Calculated properties

Formula	Symmetry	System	Method	Remark	Result
NbWGe<sub>2</sub>Si<sub>2</sub>	P4mm	neutral missing Nb atom, 24-atom cell	MS-B86bl	-	mean density of states in a window of roughly ±0.4 eV centred on E<sub>F</sub> 0.358 states/eV per atom
Nb<sub>2</sub>CN	Imm2	(100) surface plane, 6.0 Å film	PBEsol	-	mean density of states in a window of roughly ±0.2 eV centred on E<sub>F</sub> 0.684 states/eV per atom
Ir<sub>7</sub>Zn	Fm-3m	neutral antisite Ir on the Zn sublattice, 32-atom cell, Ir-rich	SCAN+rVV10	doubtful: it includes the strain energy of another functional's geometry	defect formation enthalpy ΔH<sub>f</sub> 0.3 eV
BaLaAl<sub>2</sub>Ge<sub>2</sub>	P-3m1	Hg dopant on an Al site, 1 in 8	vdW-DF3-opt1	-	mean density of states in a window of roughly ±0.4 eV centred on E<sub>F</sub> 0.465 states/eV per atom
Y2Ni3B6	Cmmm	(010) surface, 12.9 Å film	r²SCAN	-	calculated E<sub>gap</sub> 0.0 eV
trinickel aluminide (Ni<sub>3</sub>Al)	Pmmn	(100) surface plane, 4.0 Å film	r²SCAN	-	mean density of states in a window of roughly ±0.2 eV centred on E<sub>F</sub> 1.498 states/eV per atom
BaPdAs	P-6m2	(11-20) surface, 6.5 Å film	r²SCAN	-	WF 3.0 eV
In<sub>5</sub>AlP<sub>2</sub>As<sub>4</sub>	P3m1	Te dopant on a P site (next to 3 Al and 1 In), 1 in 8	HSE06	-	calculated maximum bandgap in the neighbourhood of the Fermi energy 0.651 eV; calculated occupied-unoccupied gap 0.000 eV